We ran HISS + one-dimensional multiphonon theory with HSE06 coupling on As replacing Hf (As(Hf)) in m-HfO₂ (total magnetic moment 1 μB for q = -2 and 0 μB for q = -3) (remark: one charge is never the lowest (negative U); the same atoms are lower as another defect; such values missed their lab check badly, and real capture can be far faster) and found that its direct non-radiative multiphonon capture cross-section for electrons at room temperature, defect initially in charge state -2 is 3.1e-19 cm².